Within B3LYP-D4/C-PCM with 12 explicit outer waters, aqueous [Ru(C3H4N2)(OH)(H2O)4]⁺ (octahedral, singlet, ligand bound by 1 ring N, protonated at ring N; ligand, in any protonation state: imidazole) is found to have a Ru–N(ligand ring) bond length (mean) of 2.034 Å, an average Ru–OH bond length of 2.106 Å, a mean Ru–O(water) bond distance of 2.185 Å, a number of hydrogen bonds donated to outer-sphere water molecules of 9 and a total number of HBs accepted from the outer solvating waters of 6.